{"formula": "orthorhombic NdMn6Sn6", "sg": "Immm", "xc": "r2SCAN", "minimum manganese–tin bond distance d_min [Å]": 2.78, "dNN(Sn–Sn) [Å]": 2.89, "minimum neodymium–tin bond distance d_min [Å]": 3.09}